| compound | space group | system | method | remark | result | experimental value |
|---|---|---|---|---|---|---|
| Ir$_{2}$Mn$_{5}$Ca | Amm2 | - | LAK | - | net magnetic moment μ 2.62 μ_B/atom | - |
| In$_{2}$CS | P3m1 | - | DFT-PBE | - | volume 21.4 Å³ per atom | - |
| AlIn$_{5}$N$_{6}$ | P3m1 | - | PET-OMAD-S (machine-learned potential) | - | polycrystalline shear modulus in the Voigt-Reuss-Hill approximation 53.02 GPa; Young's modulus (Voigt–Reuss–Hill average) 141.3 GPa; elastic constant C$_{11}$ 212.1 GPa; elastic constant C$_{12}$ 109.1 GPa; elastic constant C$_{13}$ 93.95 GPa; elastic constant C$_{33}$ 248.2 GPa | - |
| MoWS$_{3}$Se | P3m1 | - | DFT-PBE | - | theoretical E$_{g}$ (direct) 1.315 eV | - |
| zinc telluride (ZnTe) | - | - | GLLB-SC | - | hole effective mass (harmonic mean over directions) 0.210 mₑ | hole mass 0.65 m_e (zincblende) |
| HfZrSSe3 | P3m1 | - | PBE+D3(BJ) | - | volume 23.6 Å³ per atom | - |
| TaSi$_{4}$C$_{5}$ | R3m | - | GFN1-xTB (tight binding) | - | volume 11.8 Å³ per atom | - |
| niobium(III) nitride (NbN) | P6$_{3}$mc | at 6 gigapascals | DFT-PBEsol | - | relative volume variation -2.446 % | - |
| ordered VS$_{1.5}$Se$_{0.5}$ | - | free-standing 2D crystal, in the Mo$_{2}$S$_{3}$Se lattice | DFT-r2SCAN | - | largest on-site spin moment 1.046 Bohr magnetons | - |
| rutile nickelous fluoride | P4$_{2}$/mnm | [110] axis strained uniaxially by +1.6% | PBEsol+U | - | largest on-site spin moment 1.823 Bohr magnetons | unstrained NiF2 (tetragonal, P42/mnm): ordered moment 2 μB (for Ni, 23 K) |
| Li2TiO3 | C2/c | -0.8% biaxial strain in the (001) plane | optB88-vdW | doubtful | hole effective mass (harmonic mean over directions) 1.288 mₑ | - |
| MnAuCs$_{2}$Cl$_{6}$ | P$\bar{3}$m1 | - | DFT-PBEsol | - | net magnetic moment μ 0.41 μ_B/atom | - |